A Si atom (bonded to 3 O at 1.58 to 1.59 Å and 1 F at 1.68 Å; bonded to the added F; 1.4 Å into the amorphous SiO2 from the interface) at a regular Si-Si bond with added F (charge +1; 0.2 Å into the amorphous SiO2 from the interface) in a stack of SiO2/Si(001) was studied in r2SCAN ΔSCF on HSE06 geometries (remark: atoms' shifts narrowly missed their lab check; one small model of the interface; the frozen core made Si's shifts 12% too large in test molecules; includes this model's interface dipole), where its core-level Si 2p binding-energy shift (relative to the mean line inside the Si without the defect) equals 5.57 eV.